First-principles data

crystal & space group & theory & result \\
\hline
SmBS$_{3}$ & Pna2$_{1}$ & r2SCAN & energy separation between the two highest valence bands 0.00 eV \\
Ba$_{2}$CaAmO$_{6}$ & P2$_{1}$/c & r2SCAN & electron DOS effective mass 7.4 m₀; N$_{C}$ (300 K) 5.1e+20 per cm³; gap to the next-higher conduction band in the same spin channel 0.00 eV; ΔE from CBM to opposite-spin CBM 1.47 eV; effective mass of holes 11 m₀; density of states effective mass of holes 8.6 m₀ \\
Rb5KF6 & C2/m & r²SCAN + spin-orbit coupling & spin splitting ΔE$_{VB}$ 0.00 meV; spin-splitting parameter α of the valence band 0.00 eV Å; spin splitting Δ$_{CB}$ 0.00 meV; SOC-induced spin-splitting parameter α (conduction band) 0.00 eV Å \\
CeSi2 & I41/amd & r2SCAN & μ_Ce 0.81 μ_B \\